Computed values

With PBE+D3(BJ), we obtain for the B1 RbF(001) surface (5.7 Å thick film) an electron affinity of 0.90 eV.

With DFT (PBEsol), we obtain for the ordered Mg0.8Zn0.2O(100) surface [#12] (12.9 Å thick film) an electron affinity of 4.12 eV.

With PBE+D3, we obtain for the 2H-AlP(10-10) surface (10.0 Å thick film) an electron affinity of 3.84 eV.

With r2SCAN+D3(BJ), we obtain for an isolated sheet of tantalum molybdenum oxide (Ta2MoO8) (remark: doubtful) an electron affinity of 6.98 eV.

With DFT (PBE), we obtain for the LiSbSe2(010) surface [#8] (11.2 Å thick film) an electron affinity of 4.62 eV.

Calculations on the (101) surface of Cs2SnBr2I4 [I4/mmm] (6.8 Å film) with DFT (PBE) yield an electron affinity of 4.88 eV.

Calculations on the (111) surface of Cu2O [Pn-3m] (7.3 Å film) with PBEsol+D3(BJ) yield an electron affinity of 4.29 eV. When Cu2O (Pn-3m) is measured, the electron affinity is 3.1 eV (approximate value).

With HSE06@PBE, we obtain for the (100) surface of θ-Al2O3 [C2/m] (22.9 Å film) an electron affinity of 1.99 eV. As measured, Al2O3 (amorphous) has an electron affinity of 3 eV.

With HSE06 hybrid DFT, we obtain for a (001) film of SnO2 (about 8 Å thick, with Si for the outermost Sn) an electron affinity of 7.09 eV.

With r2SCAN+D3(BJ), we obtain for an isolated sheet of ordered In0.5Ga0.5S [#164] (3 monolayers) (remark: doubtful) an electron affinity of 4.12 eV.

Calculations on the ordered In0.2Ga0.4Al0.4P(11-20) surface [#160] (5.9 Å thick film) with DFT (PBEsol) yield an electron affinity of 5.06 eV.

Calculations on an isolated sheet of 2H ε-GaSe (3 monolayers) with HSE06@PBE yield an electron affinity of 3.74 eV. As measured, GaSe (phase not stated) has an electron affinity of 3.35 eV.

With RPBE+D3, we obtain for the (100) surface of NaAlSi [P4/nmm] (8.1 Å film) an electron affinity of 3.15 eV.

With DFT-LDA, we obtain for the (100) surface of In2GaAs3 [I-4m2] (4.2 Å film) an electron affinity of 4.19 eV.

Calculations on a sheet of SnGeS2 [Pmc21] (2 layers) with rev-vdW-DF2 (remark: doubtful) yield an electron affinity of 4.11 eV.

With DFT (PBEsol), we obtain for the (110) surface of chalcopyrite CuInSe2 [I-42d] (10.2 Å film) an electron affinity of 4.48 eV. As measured, CuInSe2 (I-42d) has an electron affinity of 4.58 eV.

With DFT (PBEsol), we obtain for an isolated sheet of Sn3S4Se2 (remark: doubtful) an electron affinity of 5.12 eV.

Calculations on the (11-20) surface of In2GaPAs2 [P3m1] (4.2 Å film) with r2SCAN meta-GGA yield an electron affinity of 3.55 eV.

With r2SCAN+rVV10, we obtain for an isolated sheet of lead tin oxide (PbSnO2) [#129] (1 ML) (remark: doubtful) an electron affinity of 3.14 eV.

Calculations on the (0001) face of CaMg2Bi2 intermetallic [#164] (15.2 Å thick film) with DFT (PBEsol) yield an electron affinity of 3.20 eV.

Calculations on a sheet of GaGeTe [R-3m] (2 layers) with HSE06 hybrid DFT yield an electron affinity of 3.81 eV.

With DFT-LDA, we obtain for an isolated sheet of BiSbTe3 [#11] (2 monolayers) an electron affinity of 4.64 eV.

With HSE06@PBE, we obtain for the Al2GaP2As(010) surface [#44] (11.7 Å thick film) an electron affinity of 4.04 eV.

Calculations on the (11-20) face of cesium oxide (Cs2O) [#166] (12.8 Å thick film) with PBE0@PBE yield an electron affinity of 1.01 eV. As measured, Cs2O (R-3m) has an electron affinity of 0.6 eV.